Calculated properties

- La2PtGe (space group Amm2), spin-orbit: if heavy: Eliashberg theory (on r2SCAN's linear response, with PBEsol's spin-orbit correction) isotropic Eliashberg Tc (r2SCAN, SOC-corrected where applicable) 0.0 K, anisotropic Eliashberg Tc (r2SCAN, with any spin-orbit correction) 0.0 K, r2SCAN electron-phonon coupling constant λ including any spin-orbit correction 0.30, ω_log (r2SCAN, with any SOC correction) 9.4 meV, r2SCAN electronic specific heat coefficient γ, including any spin-orbit correction 4.62 mJ/(mol K²), twice the first moment of the Eliashberg function α²F(ω) 40.8 meV²
- Nb2SnC MAX phase (space group P63/mmc): r²SCAN r2SCAN logarithmically averaged phonon energy ħω_log 22.7 meV, intrinsic London penetration depth calculated with r²SCAN 43 nm, intrinsic coherence length ξ0 from r²SCAN 566 nm, relative spread of the superconducting gap Δk across the Fermi surface in r2SCAN 55 %, electron–phonon coupling constant times mean square phonon energy in r2SCAN 534 meV²
- MoFe2 Laves phase: r²SCAN mean atomic volume 13.0 Å³ per atom
- Cu9(PO4)8 (space group P-1): r2SCAN+U E_form -1.63 eV atom⁻¹